According to rev-vdW-DF2, CHOH adsorbed on the Ru(10-15) surface with 1.8 preadsorbed Cp ligands per nm² (1.69 nm² cell) has a net Bader charge on the adsorbate of -0.33 e, a work function change on adsorption of 0.10 eV and a highest harmonic wavenumber of the adsorbate of 3281 cm-1.